First-principles data

compound & symmetry & system & method & result \\
\hline
rhombohedral Li4SrP2 & R-3m & - & r²SCAN & calculated band gap 1.38 eV \\
Tl2HgGeSe4 & I-42m & - & r2SCAN+rVV10 & lowest optical vibration 27 cm⁻¹; highest vibration at Γ, with the longitudinal shift 281 cm⁻¹ \\
orthorhombic Y3ZrH12 & Imm2 & - & r²SCAN & calculated band gap 0.00 eV \\
rhombohedral CuAs2Cl & R3m & - & r2SCAN, of the electrons alone, at long wavelengths & refractive index 2.871; birefringence 0.586 \\
hexagonal Ca3Ir2PtSn3 & P-62m & - & r²SCAN & calculated band gap 0.00 eV \\
cubic BN & F-43m & - & a fit to the RPA's screening (on r2SCAN's bands) & inverse range of the screening 1.65 Å⁻¹ \\
tetragonal NaAcSb2S & P4/nmm & - & r2SCAN+rVV10 & volume 26.9 Å³/atom \\
orthorhombic Ca2InN & Cmcm & wavelength: 633, thickness: 10 & GGA-PBEsol & chroma C* 2; share of sunlight that a flat surface absorbs 50 %; share of daylight that a film 10 nm thick passes 34 %; width of the hyperbolic range of photon energy 1.13 eV \\